## TaSe [R-3m]
vdW-DF-cx results
formation energy: -0.59 eV per atom

## La2SrGeO6 [P21/c], no spin
r2SCAN+U results
formation energy: -3.12 eV per atom

## FeO3 [Pm-3m]
r2SCAN results
formation energy: -0.51 eV per atom

## δ-Sb2Te
r2SCAN+rVV10 results
formation energy: -0.07 eV per atom

## CdNa2K2SbAs [R3m]
r2SCAN results
formation energy: -0.49 eV per atom

## zinc-blende BeS [F-43m]
r2SCAN+rVV10 results
formation energy: -1.24 eV per atom
measured: formation enthalpy -238 kJ/mol, or -1.23 eV/atom (298 K)

## Be4HgSe5 [Pna21]
r2SCAN+rVV10 results
formation energy: -0.77 eV per atom

## MgSb5 [P-3m1]
r2SCAN+rVV10 results
formation energy: -0.11 eV per atom

## CuAgBi [P-1], no spin
r2SCAN+rVV10 results
formation energy: 0.04 eV per atom

## NbLa2O5 [C2/m]
r2SCAN results
formation energy: -3.44 eV per atom

## BiSbSe4 [P1]
r2SCAN+rVV10 results
formation energy: -0.27 eV per atom

## NbAu2BaS4 [P-1]
r2SCAN results
formation energy: -1.10 eV per atom

## Ti4Mo [I4/m]
r2SCAN results
formation energy: -0.03 eV per atom

## Re2C [P63/mmc]
r2SCAN results
formation energy: -0.09 eV per atom

## Fe6TeO12 [R-3]
r2SCAN results
formation energy: -1.50 eV per atom

## ordered HgTe0.5Se0.5 [Cmmm]
r2SCAN+rVV10 results
formation energy: -0.14 eV per atom

## ordered Sn0.7Ge0.3 [I4/mmm]
r2SCAN results
formation energy: 0.23 eV per atom

## cobalt monoxide [P63/mmc]
r2SCAN+U results
formation energy: -1.13 eV per atom
measured: CoO (Fm-3m): formation enthalpy -239.49 kJ/mol, or -1.241 eV/atom (298 K)

## ZrRu2O5 [Pmn21]
r2SCAN results
formation energy: -1.93 eV per atom

## Rh8Mo [C2/m]
r2SCAN results
formation energy: -0.12 eV per atom

## Al4Ge3 [P-4m2]
r2SCAN results
formation energy: 0.01 eV per atom

## Sc2BiO5 [P21/c]
r2SCAN+rVV10 results
formation energy: -2.86 eV per atom

## NiHfSe4 [Pnma]
r2SCAN+rVV10 results
formation energy: -0.79 eV per atom

## V7Fe8O24 [P1]
r2SCAN+U results
formation energy: -2.04 eV per atom